r2SCAN on r2SCAN+rVV10 geometries run on freestanding HfO2 membrane with (110) faces and 6 cation layers, derived from the tetragonal P42/nmc polymorph, hkl in the 3.6 × 3.6 × 5.2 Å cell setting, O → 2 F substitution at a coverage of 2 per 26 Å² on each surface (remark: not checked against measurements) finished: bulk energy of the parent phase with respect to monoclinic P21/c bulk = 147.5 meV per cation